According to r²SCAN + dilute-defect thermodynamics, Al8Mo3 (C2/m) (0.2 at.% excess Al, cell with β = 101°) (remark: this method missed its lab check on diffusion in compounds; a lower path may exist) has a total effective activation energy Q_a for diffusion parallel to the a axis by the Mo antisite/vacancy defect pair at 300 °C, sum of formation and migration terms of 8.01 eV and an effective activation energy for Mo interstitial-mediated diffusion along the a axis at 300 °C (formation + migration) of 8.18 eV.